[PBEsol ΔSCF on r2SCAN+rVV10 geometries] β-Si3N4(0001) with 6.0 NH2 and 6.0 NH per nm², C atom (in a molecule with no bond to the surface; bonded to 2 H, N and C; C-N 1.46 Å, C-C 1.53 Å; one of 5 alike) of intact adsorbed Ta(NtBu)(NEt2)3, coverage 0.67 per nm² (remark: not checked against measurements): core-level C 1s binding-energy shift (relative to C bonded to 2 H, N and C in gaseous Ta(NtBu)(NEt2)3, a mean over 6 such atoms) = -0.61 eV
[r2SCAN ΔSCF on r2SCAN+rVV10 geometries] clean anatase TiO₂(101) surface, C atom (bonded to H, 2 C and Co; one of 5 alike) of intact adsorbed CoCp(CO)2, surface coverage 0.86 nm⁻² (remark: not checked against measurements): core-level C 1s binding-energy shift (relative to C bonded to H, 2 C and Co in gaseous CoCp(CO)2) = -0.42 eV, initial-state part of the C 1s shift (relative to C bonded to H, 2 C and Co in gaseous CoCp(CO)2) = 0.67 eV, final-state (screening) part of the C 1s shift (relative to C bonded to H, 2 C and Co in gaseous CoCp(CO)2) = -1.09 eV
[PBEsol ΔSCF on r2SCAN+rVV10 geometries] amorphous Al₂O₃ surface with OH at an areal density of 7.2 nm⁻², C atom (in a molecule with no bond to the surface; bonded to H, 2 C and Ru; C-C 1.42 to 1.43 Å, C-Ru 2.19 Å; one of 2 alike) of intact adsorbed tricarbonyl(1,3-cyclohexadiene)ruthenium, surface coverage 0.90 nm⁻² (remark: not checked against measurements; one small patch, and a learned potential made the glass; the surface is metastable, as it has a lower form): core-level C 1s binding-energy shift (relative to C bonded to H, 2 C and Ru in gaseous Ru(chd)(CO)3, C-C 1.41 to 1.43 Å, C-Ru 2.19 Å) = -0.30 eV
[r2SCAN ΔSCF on r2SCAN+rVV10 geometries] hydroxylated ZnO(101̄0) surface of wurtzite with 3.0 terminal OH, 3.0 bridging OH and 3.0 H₂O molecules per nm², C atom (in C6H18N3Zr; bonded to 3 H and N; one of 6 alike) of the adsorbed product of the step O-H* + Zr(NMe2)4 → O-Zr(NMe2)3* + HNMe2, surface coverage 0.75 nm⁻² (remark: not checked against measurements; the product may have lower forms): C 1s CLS relative to gas-phase Zr(NMe2)4 reference (C bonded to 3 H and N, mean over 8 atoms) = -0.94 eV, initial-state part of the C 1s shift (relative to C bonded to 3 H and N in gaseous Zr(NMe2)4, a mean over 8 such atoms) = -0.08 eV, final-state effect on the C 1s BE shift relative to C bonded to 3 H and N in gaseous Zr(NMe2)4, an average over 8 such atoms = -0.86 eV